| Crystal | System | Method | Remark | Result |
|---|---|---|---|---|
| CHOH adsorbed on a (321) molybdenum surface already carrying 1.8 acetylacetonate groups per square nanometer | 1.67 nm² cell, acac: acetylacetonate | rev-vdW-DF2 | the layer has a lower arrangement that the search missed | net adsorbate charge (Bader partitioning of the electron density) -0.71 e; change in surface work function after adsorption 0.09 eV; highest adsorbate normal-mode frequency (harmonic approximation) 3324 cm⁻¹ |
| CO2(ads) on Mo3Si(110) (Si-term., 3.0 CO/nm² preadsorbed) | 1.35 nm² cell | rev-vdW-DF2 | - | net adsorbate charge (Bader partitioning of the electron density) -1.44 e; change in surface work function after adsorption 0.23 eV; highest adsorbate normal-mode frequency (harmonic approximation) 1309 cm⁻¹ |
| CH2 adsorbed on Ru(10-15) precovered with 7.4 CH3 per nm² | 1.35 nm² cell | rev-vdW-DF2 | - | net adsorbate charge (Bader partitioning of the electron density) -0.45 e; change in surface work function after adsorption 0.06 eV; highest adsorbate normal-mode frequency (harmonic approximation) 2942 cm⁻¹ |
| WOF4* on Si-terminated tetragonal WSi2(112) with I* preadsorbed at 5.6 nm⁻² | 1.24 nm² cell | rev-vdW-DF2 | the surface itself rearranges; the layer has a lower arrangement that the search missed; may include a further rebuilding of the surface | net adsorbate charge (Bader partitioning of the electron density) -0.15 e; change in surface work function after adsorption 0.33 eV; highest adsorbate normal-mode frequency (harmonic approximation) 1024 cm⁻¹ |
| cyclo[CCCH2CHCHCHCHCH](ads) on Rh(100) | - | rev-vdW-DF2 | - | net adsorbate charge (Bader partitioning of the electron density) -0.46 e; ΔΦ upon adsorption (1 adsorbate per 1.16 nm²) -0.87 eV; highest adsorbate normal-mode frequency (harmonic approximation) 3037 cm⁻¹ |
| C atom adsorbed on Ir(111) at an O precoverage of 5.8 nm⁻² | 1.03 nm² cell | rev-vdW-DF2 | - | net adsorbate charge (Bader partitioning of the electron density) -0.44 e; change in surface work function after adsorption 0.05 eV; highest adsorbate normal-mode frequency (harmonic approximation) 608 cm⁻¹ |
| Hf(HBr)NBr2 adsorbed on the Hf/N-terminated HfN(100) surface | - | rev-vdW-DF2 | - | net adsorbate charge (Bader partitioning of the electron density) -0.93 e; ΔΦ upon adsorption (1 adsorbate per 1.03 nm²) 0.53 eV; highest adsorbate normal-mode frequency (harmonic approximation) 1605 cm⁻¹ |
| RuO4 adsorbed on F-terminated Si(100)-(2×1) with one F per dimer atom | coverage 0.85 per nm², intact | r2SCAN+rVV10 | at best metastable, as a reacted form is lower in r2SCAN+rVV10 | Bader net charge on the adsorbed molecule or its fragments -0.02 e; adsorption-induced vacuum level shift -0.10 eV |
| SiH2CH3 adsorbed on Si-terminated NbSi2(10-12) precovered with 16.3 F per nm² | 1.53 nm² cell | rev-vdW-DF2 | the surface itself rearranges; the layer rearranges into a higher form than its reference, and a lower one may exist; the layer has a lower arrangement that the search missed; may include a further rebuilding of the surface | net adsorbate charge (Bader partitioning of the electron density) 0.43 e; change in surface work function after adsorption -0.37 eV; highest adsorbate normal-mode frequency (harmonic approximation) 3083 cm⁻¹ |
| NiCl on Al/Ni-terminated NiAl(110) in the presence of preadsorbed nickel (22.4 × 10¹⁴ atoms/cm²) | 0.94 nm² cell | rev-vdW-DF2 | the surface itself rearranges; the layer rearranges into a higher form than its reference, and a lower one may exist; an adsorbed state may be short-lived | net adsorbate charge (Bader partitioning of the electron density) -0.32 e; change in surface work function after adsorption -0.16 eV; highest adsorbate normal-mode frequency (harmonic approximation) 264 cm⁻¹ |
| aniline adsorbed on α-cristobalite SiO2(101) with 4.9 Cl per nm² | coverage 0.61 per nm², intact | r2SCAN+rVV10 | - | Bader net charge on the adsorbed molecule or its fragments 0.00 e; adsorption-induced vacuum level shift 0.02 eV |